{"compound": "GaN(0001), with three F for every four top Ga atoms", "system": "recoil ejection of N from the surface, kick along the outward normal to the N atom, which has 4 N-Ga bonds to the surface and lies 2.34 Å below the highest atom, 1.05 nm² cell at 0 K, one trajectory after a recoil of 11.44 eV", "method": "r2SCAN molecular dynamics", "change in potential energy ΔU at t = 4.37 fs [eV]": 1.22, "change in potential energy ΔU at t = 9.12 fs [eV]": 3.28, "change in potential energy ΔU at t = 13.68 fs [eV]": 5.52, "change in potential energy ΔU at t = 20.43 fs [eV]": 7.08, "change in potential energy ΔU at t = 29.15 fs [eV]": 8.06, "change in potential energy ΔU at t = 40.68 fs [eV]": 8.38}
{"compound": "rupture of the Si–N linkage upon H2F3⁻ attack on Si(OH)2F–NHSiH3 (a molecular model of silicon nitride) in aqueous media", "system": "3 extra explicit H2O, [etchant] = 1 M, associative pathway", "method": "ωB97M-V/C-PCM//B3LYP-D4", "remark": "this method missed its lab check; the change with temperature is unreliable; ωB97M-V's Si-N barriers are far below those from measured etch rates", "common logarithm of the transition-state theory (TST) rate per bond per second in 1 molar etchant at 80 °C": 3.8}
{"compound": "amorphous Ga-Zn oxide (Ga:Zn = 1:2)", "system": "Zn atom (bonded to 4 O; 3.88 Å from the defect) at an O vacancy holding two H (charge 0; as two H on metals; the missing O was bonded to 1 Ga and 3 Zn; nearest metals Ga at 1.7 Å, Zn at 2.2 Å, Zn at 2.4 Å, Zn at 2.5 Å and Zn at 3.3 Å)", "method": "r2SCAN", "remark": "not checked against measurements; a learned potential made the glass; includes a lasting rearrangement of the glass; with the core hole its sign may differ", "initial-state zinc 1s core-electron binding energy minus its mean value in the film without defects [eV]": 0.29, "change in the atom's initial-state Zn 1s binding energy on introducing the defect [eV]": -0.04}
{"compound": "Al(C2H5)3* → Al(C2H5)2* + C2H5* on Cl-precovered (6.8 nm⁻²) Al/Ir-terminated IrAl(110)", "system": "1.02 nm² surface supercell", "method": "harmonic transition-state theory on RPBE//rev-vdW-DF2", "remark": "any barrier to entering the layer is left out; the saddle is mainly another motion than the bond's breaking; may be too fast, as any rise to the separated fragments isn't counted", "common logarithm of the reaction probability per surface collision from the gas phase at 300 °C, layer blocking not included": -12.7}
{"compound": "a-In–Ga–Zn–O with cation ratio In:Ga:Zn = 2:3:1", "system": "O atom (bonded to 1 In and 2 Ga; 2.71 Å from the defect) at an O vacancy holding one H (charge -1; as H on metal; the missing O was bonded to 1 In, 2 Ga and 1 Zn; nearest metals In at 1.6 Å, Ga at 2.0 Å, Ga at 2.1 Å, Zn at 2.7 Å and Ga at 3.5 Å)", "method": "r2SCAN", "remark": "such values missed their lab check; a learned potential made the glass; it may ionize in a larger cell; metals trap two of the electrons, and in HSE06 such forms are almost never as stable as charge +1", "¹⁷O C_Q [MHz]": 6.06, "asymmetry parameter of the nuclear quadrupole interaction": 0.32}
{"compound": "wurtzite CdS", "space_group": "P63mc", "system": "vanadium (V, which isn't a vacancy) on Cd's site", "method": "r2SCAN+rVV10 with HSE06 band edges", "remark": "less sure for a partly filled d or f shell; this method missed its lab check", "trap level E_t − E_v (+1/0) [eV]": 1.92, "trap depth E_c − E_t (+1/0) [eV]": 0.31}
{"compound": "a-In–Ga–Zn–O with cation ratio In:Ga:Zn = 5:1:6", "system": "O atom (bonded to 2 In and 1 Zn; 3.39 Å from the defect) at interstitial H (charge -1; as a hydroxyl; nearest metals Zn at 2.3 Å, Zn at 2.6 Å, In at 2.7 Å, In at 2.9 Å and In at 2.9 Å)", "method": "HSE06 on r2SCAN geometries", "remark": "such values missed their lab check; a learned potential made the glass; it may ionize in a larger cell; metals trap two of the electrons, and in HSE06 such forms are almost never as stable as charge +1; includes a lasting rearrangement of the glass", "¹⁷O C_Q [MHz]": 5.87}
{"compound": "reaction Si2H6* → 2 SiH3* on Co/Si-terminated CoSi(100) precovered with 1.3 iPr-amd per nm²", "system": "1.56 nm² cell, iPr-amd: N,N'-diisopropylacetamidinate", "method": "harmonic transition-state theory on RPBE//rev-vdW-DF2", "remark": "it may split as it lands; the barrier may be too high, as the path starts above the reactants' lowest state", "base-10 logarithm of the forward reaction rate constant in s⁻¹ at 200 °C": 0.7, "base-10 logarithm of the forward reaction rate constant in s⁻¹ at 300 °C": 2.8, "base-10 logarithm of the forward reaction rate constant in s⁻¹ at 400 °C": 4.3}
{"compound": "AP-stacked CdI2-type CaCl2 bilayer in the AbC AcB registry", "system": "bottom-up stacking notation, uppercase anions", "method": "HSE06 on r2SCAN+rVV10 geometries", "remark": "not checked against measurements", "average electrostatic potential at the top-layer atoms relative to the bottom-layer atoms [mV]": -64.3}
{"compound": "gas-phase ligand exchange Si(CH3)3(N(CH3)2) + PH3 → CH3N(CH3)Si(CH3)2PH2 + CH4", "method": "r2SCAN-D4//ωB97X-D3(BJ)", "remark": "the same calculation in ωB97M-V missed its lab check on activation energies", "ΔH‡(298 K) relative to separated reactants on the singlet surface [kJ/mol]": 240.0}
{"compound": "bare monoclinic-phase HfO2 (001) substrate", "system": "surface Hf atom (bonded to 6 O; 0.8 Å below the adsorbate-free surface's top heavy atom) beside intact adsorbed AlMe2Cl, surface concentration Γ = 0.95 nm⁻²", "method": "r2SCAN on r2SCAN+rVV10 geometries", "remark": "the surface is metastable, as it has a lower form; a bond of the surface opens", "net Bader charge of the hafnium atom in the ground state [e]": 2.66, "Bader charge of Hf with the core hole (hole charge included) [e]": 2.79}
{"compound": "amorphous indium-zinc oxide (1:1 In:Zn)", "system": "O atom (neighbours Zn at 2.03 Å (which has 4 O), In at 2.18 Å (4 O), In at 2.42 Å (5 O), In at 2.42 Å (6 O); 2.07 Å from the defect) at an O vacancy (charge +2; the missing O was bonded to 1 In and 2 Zn; nearest metals Zn at 2.0 Å, Zn at 2.1 Å, In at 2.2 Å, Zn at 3.4 Å and Zn at 3.6 Å)", "method": "r2SCAN ΔSCF", "remark": "not checked against measurements; a learned potential made the glass; without the cell's charged background, about 0.2 eV higher per unit of positive charge", "O 1s BE shift vs. mean O BE of the defect-free film [eV]": 0.18}
{"compound": "indium gallium zinc oxide (InGaZnO4)", "space_group": "P2/m", "system": "aluminum-fluorine pair (Al(Ga)–F(i)), cation-ordered structure, total magnetic moment 3 μB for q = +2 and 2 μB for q = +1", "method": "HSE06", "remark": "the same atoms are lower as another defect; the carrier changes its orbital on the way; such barriers missed their lab check, and real ones can be far lower", "classical barrier to hole trapping by the defect in charge state +1, from configuration-coordinate curves [eV]": 0.25}
{"compound": "titanium carbide (TiC)", "space_group": "Fm-3m", "system": "scandium-on-titanium substitution", "method": "r2SCAN", "remark": "not checked against measurements", "defect formation energy of dissolved Sc, chemical potentials fixed by bulk Sc and bulk Ti [eV]": 1.31}
{"compound": "the aqueous cleavage of the Si-N bond of Si(NHSiH3)F2-NHSiH3 (a cluster model of silicon nitride) by HF with HCl", "system": "3 further explicit waters, etchant at 1 mol/L, its parts already together, an alternative to the lowest path found, associative path", "method": "ωB97M-V/SMD//B3LYP-D4", "remark": "this method missed its lab check; ωB97M-V's Si-N barriers are far below those from measured etch rates", "Δ‡G at 25 °C (greatest increase from the reactants or any preceding local minimum) [kJ/mol]": 57.1}
{"compound": "lone Au adatom on biaxially stretched graphene (3% tensile strain)", "method": "rev-vdW-DF2", "remark": "the same calculation in r2SCAN+rVV10 missed its lab check on barriers", "lowest-barrier direction's hop activation energy [eV]": 0.039}
{"compound": "Si32P4O74 supercell representing PSG with Si/P = 8", "system": "reaction Si-O + H2S → Si-SH + H-O of one molecule with one Si-O bond, attack at the Si of one SiO4 unit, 1.62 Å bond taken as typical, leaving O shared by 2 Si with a bridging angle of 148°", "method": "r2SCAN on r2SCAN+rVV10 geometries", "remark": "barely checked against measurements; the glass is a bond-switching model; probably about 0.2 eV too low, to judge by coupled cluster on molecules", "saddle-point energy (isolated molecule + pristine glass taken as zero) [eV]": 2.60, "activation energy relative to the molecule's lowest-energy state next to the bond [eV]": 1.48}
{"compound": "Zn2SnO4 (P4122) with H on 1.56% of the O sites (7.7×10²⁰ cm⁻³)", "system": "periodic array of neutral dopants, site beside 3 Zn and 1 Sn, at the undoped r2SCAN lattice, site symmetry 1, no spin-orbit coupling", "method": "TASK on r2SCAN geometries", "remark": "the same calculation in HSE06 missed its lab check", "calculated bandgap shift of the undoped host with the same number of added electrons and a uniform compensating background [eV]": -0.028, "increase in the optical gap ΔE_g,opt (undoped host, equal electron density in jellium) [eV]": 0.858, "optical effective mass for the same electron doping modelled by a uniform neutralising background instead of dopants [m_e]": 0.414, "Drude plasma frequency of the pristine host with the same electron concentration and a uniform compensating background [eV]": 1.60}
{"compound": "splitting of surface-bound N2H4 into 2 surface-bound NH2 fragments on molybdenum(321) with a pre-existing bromine coverage of 6.3 atoms per nm²", "system": "1.11 nm² surface supercell", "method": "optB88-vdW//rev-vdW-DF2", "remark": "not checked against measurements", "energy of reaction with all species adsorbed separately [eV]": -2.74}
{"compound": "a-In–Ga–Zn–O with cation ratio In:Ga:Zn = 2:1:2", "system": "O atom (bonded to 1 Ga and 3 Zn at 1.87 to 2.18 Å), quenched sample no. 7, free of defects", "method": "HSE06 on r2SCAN geometries", "remark": "such values missed their lab check; a learned potential made the glass", "¹⁷O C_Q [MHz]": 3.48}
{"compound": "pristine Al(111)", "system": "band of the antisymmetric deformation of CH3 bonded to N (4 modes per cell) at the reacting site before the step SiMe3* → SiMe2* + Me* (earlier: SiMe3(NMe2) dissociates at its bond to NMe2), 1.1 nm² supercell", "method": "PBEsol", "remark": "such values missed their lab check in r2SCAN+rVV10", "harmonic vibrational frequency (intensity-weighted average) [1/cm]": 1407}
{"compound": "wurtzite BeO", "system": "interstitial carbon", "method": "HSE06", "remark": "a lower state may be missing; this method missed its lab check", "maximum stable charge state, q_max [e]": 4, "lowest stable charge state [e]": -2}
{"compound": "dimerized (100) surface of Si0.5Ge0.5 with (2×1) periodicity and one hydrogen atom adsorbed on each dimer atom", "system": "In atom (in Cl3In; bonded to 3 Cl, and to Ge of the surface) of reacted InCl3 (inserted into a surface Ge-Si bond), surface concentration Γ = 0.82 nm⁻²", "method": "HSE06 ΔSCF on r2SCAN+rVV10 geometries", "remark": "its lab check passed, but had no case like this; one random arrangement of the alloy; its calibration, in a metal, may not carry over; other products may be lower", "binding energy E_b of the indium 3d5/2 level with respect to the vacuum level of the surface without adsorbates (calibrated to one measured line) [eV]": 449.62}
{"compound": "alpha-Al2O3", "system": "hafnium-nitrogen pair (Hf(Al)–N(O)), most stable geometry for each charge state", "method": "r2SCAN", "remark": "not checked against measurements", "relaxation volume at charge +1, Fermi level at the top of the valence band [Å3]": 12.3, "relaxation volume at charge +1, Fermi level at the bottom of the conduction band [Å3]": 20.2}
{"compound": "4H-SiC", "system": "tantalum-on-silicon substitution, 4H polytype, charge -1, spin 1, on the quasi-cubic site of Si, about C3v symmetry, nucleus: C with 3 Si at 1.83 to 1.84 Å and 1 Ta at 2.07 Å, 2.07 Å from the atom with the most spin, mean of 3 alike", "method": "PBEsol on HSE06 geometries", "remark": "rough, as it's sensitive to the k-mesh", "carbon-13 contact hyperfine coupling [MHz]": -2.10, "axial component b of the carbon-13 hyperfine tensor (A∥ = a + 2b) [MHz]": 1.25}
{"compound": "Mn-for-Ru substitution at the Σ5 (210)[001] symmetric tilt grain boundary in RuAl of CsCl type", "system": "solute on the Ru site 0.5 Å away from the interface plane, boundary area of 1.19 nm² per solute atom", "method": "r2SCAN", "remark": "not checked against measurements", "ΔE_seg from a substitutional site in bulk RuAl (negative = attractive) [eV]": -0.03}
{"compound": "a shorted capacitor of tetragonal (P4mm) PbZr0.5Ti0.5O3 (001) between V(001) electrodes", "system": "16 cation planes thick, ending in (Zr,Ti)O2 below and PbO above, ordered alloy, bcc V strained to fit the film, single domain, polarized toward the top interface, planes counted from the interface that the polarization points away from", "method": "r2SCAN+rVV10", "remark": "not checked against measurements; the electrode is strained by up to 5.3%", "polar cation–anion off-centring along the film normal in cation layer 13 [Å]": 0.38, "polar cation–anion off-centring along the film normal in cation layer 14 [Å]": 0.47, "polar cation–anion off-centring along the film normal in cation layer 15 [Å]": 0.41, "polar cation–anion off-centring along the film normal in cation layer 16 [Å]": 0.23}
{"compound": "bare Pt(111) surface", "system": "C atom (in C2H5; bonded to 2 H and C, and to Pt of the surface; one of 2 alike) of the adsorbed product of the step ZnEt* → Zn* + Et* (earlier: ZnEt2 dissociates at its bond to Et), surface concentration Γ = 0.94 nm⁻²", "method": "PBEsol ΔSCF on r2SCAN+rVV10 geometries", "remark": "its lab check passed, but had no case like this; the program warned about the relaxation's electronic state; the product may have lower forms", "C 1s BE (vs. E_F, one-point calibration to experiment) [eV]": 283.33}
{"compound": "gaseous VCl3(NiPr2)", "system": "name: trichloro(diisopropylamido)vanadium", "method": "r2SCAN-D4//ωB97X-D3(BJ)", "remark": "not checked against measurements", "vertical ionization energy [eV]": 7.73, "vertical EA [eV]": 1.91, "AEA [eV]": 2.44, "first VDE of the corresponding monoanion [eV]": 2.70}
{"compound": "amorphous In-Ga-Zn oxide (In:Ga:Zn = 1:4:1)", "system": "In atom (bonded to 6 O; 3.58 Å from the defect) at interstitial H (charge -1; as H on metal; nearest metals Ga at 1.8 Å, In at 1.9 Å, Ga at 2.8 Å, Ga at 3.0 Å and Zn at 3.2 Å)", "method": "HSE06 on r2SCAN geometries", "remark": "such values missed their lab check, which had only other elements; a learned potential made the glass; usually not the lowest form at this charge", "¹¹⁵In C_Q [MHz]": 188}
{"compound": "monoclinic ZrO2", "system": "fluorine-hafnium pair (F(O)–Hf(Zr)), charge 0, spin 1/2, on the O site with 3 Zr at a mean 2.09 Å, about C1 symmetry, nucleus: F with 1 Hf at 2.12 Å and 2 Zr at 2.23 to 2.29 Å, part of the defect, 2.23 Å from the atom with the most spin", "method": "r2SCAN on HSE06 geometries", "∫(ρ↑ − ρ↓) dV over the atom's Voronoi cell [electrons]": 0.039}
{"compound": "amorphous indium-zinc oxide (1:3 In:Zn)", "system": "O atom (bonded to 4 Zn; 3.17 Å from the defect) at an O vacancy holding one H (charge -1; as H on metal; the missing O was bonded to 3 In and 1 Zn; nearest metals Zn at 1.8 Å, In at 1.9 Å, Zn at 2.0 Å, In at 2.8 Å and In at 3.7 Å)", "method": "LAK on r2SCAN geometries", "remark": "such values missed their lab check; a learned potential made the glass; it may ionize in a larger cell; metals trap two of the electrons, and in HSE06 such forms are almost never as stable as charge +1; includes a lasting rearrangement of the glass", "¹⁷O C_Q [MHz]": 1.70}